Compound, Space group, System, Functional, "Shortest S–Be separation, defect charge -2 [Å]", Displacement of S from the lattice site in charge state -2 [Å]
wurtzite BeO, P63mc, S on O's site, DD-RSH-CAM, 1.92, 0.11